DFT results

Formula  Space group  Functional  Shear modulus [GPa]  Young's modulus E [GPa]
Mn2Ga5  P4/mbm  r2SCAN  60  145
Mg7Hf2Ni2  Cmmm  r2SCAN  30  77
MgZr3Pd12  P4/mmm  r2SCAN  79  204
Mn4Al3  C2/m  r2SCAN  57  136
Mo5As4  I4/m  r2SCAN  91  230
LaGeS3  P21/c  r²SCAN+rVV10  24  63
SrPdGa3  Cmcm  LDA  42  108
KZnSb  P63/mmc  r2SCAN  21  50
ludwigite-type Ni2FeO2(BO3)  -  r²SCAN+U  83  218
CaZrMo(PO4)3  R3c  r²SCAN+U  52  138
SbAs3Se6  P21  r²SCAN+rVV10  13  33
Ta5Mo2  C2/m  r2SCAN  81  216